Calculated properties

With r²SCAN, we obtain for Ti₄Mn₃Ir [Pmmm] an interband contribution to ε2 at 0.5 eV of 45, an interband contribution to ε2 at 0.75 eV of 32, an interband contribution to ε2 at 1 eV of 27, an interband contribution to ε2 at 1.25 eV of 29, an interband contribution to ε2 at 1.5 eV of 31 and an interband contribution to ε2 at 2 eV of 24.

Calculations on NbW₄Ir₅ [P4/mmm] with r²SCAN yield an unscreened Drude ħω_p of 7.03 eV, a minimum principal-axis bare plasma energy ħω_p,min of 5.66 eV, a lowest-energy plasmon of 14.36 eV, a total solar absorptance of an opaque surface of 38 %, a visible light transmittance of a 10 nm film of 14 % and a spectral width of the hyperbolic regime of 0.00 eV.